AgAlPt3O8 [R3m] by MACE-MPA-0+D3(BJ) (machine-learned potential) (remark: without LO-TO splitting) => highest Γ-point phonon frequency 629 cm⁻¹